crystal  symmetry  case  functional  result  measured
NaCu2VO4  C2/c  -  hybrid DFT (HSE06)  theoretical smallest valence-to-conduction band separation at the same k-point 2.47 eV  -
K3Y3AgMg3CdAlSe5S7  P1  -  r2SCAN+rVV10  cell volume per atom 25.4 Å³ per atom  -
TiNb4S4  Cm  -  DFT (r2SCAN)  cell volume per atom 17.1 Å³ per atom  -
Tl2Ba2Te3  I2_13  -  r2SCAN+rVV10  total magnetic moment per atom 0.00 μB/atom  -
Gd8Y4Al17Si3O45N3  P1  -  DFT (r2SCAN)  cell volume per atom 11.0 Å³ per atom  -
MgGeV2O8  P1  -  hybrid DFT (HSE06)  cell volume per atom 12.6 Å³ per atom  -
Mg3Ru(SO4)4  Cmcm  -  hybrid DFT (HSE06)  formation energy per atom -1.78 eV per atom  -
Ta8C5  P63mc  -  DFT (r2SCAN)  shear modulus G 142 GPa; modulus of elasticity 364 GPa  -
Ba2CaRuO6  Fm-3m  -  DFT (r2SCAN)  total magnetic moment per atom 0.20 μB/atom  -
(111) TiWB3 surface  Cmcm  -  DFT (r2SCAN)  surface formation energy 2.84 J m-2  -
Al8CO4N4  P1  He_i center  DFT (r2SCAN)  interstitial helium binding energy -0.43 eV; lattice volume expansion due to a single helium interstitial 2.3 Å^3; change in total cell magnetisation on addition of one helium atom 0.00 Bohr magnetons  -
Cd9Te7Se2  F222  -  r2SCAN+rVV10  D_calc 5.74 g/cc; E_compound − E_competing phases 8 meV/atom; cohesive energy (E_coh) 2.49 eV per atom  -
LaSi (lanthanum monosilicide)  Cmcm  -  r2SCAN+rVV10  D_calc 5.40 g/cc; E_compound − E_competing phases -37 meV/atom; cohesive energy (E_coh) 5.35 eV per atom; total density of states (TDOS) at E_F 0.45 per eV per atom  LaSi (Pnma): density = 5.43 g/cm³ (X-ray)
Ga3BN4  P1  -  DFT (r2SCAN)  theoretical bandgap 2.75 eV  -
Ho3CuSiSe7  P6_3  -  derived from HSE06, and from the study of doping limits (r2SCAN, against HSE06's band edges)  energy difference between the n-type and p-type doping limits 1.26 eV  -
BeSiN2 (beryllium silicon nitride)  Pmc2_1  -  derived from a search for surface states (r2SCAN)  surface-to-bulk band gap ratio (semilocal DFT) 95 %  -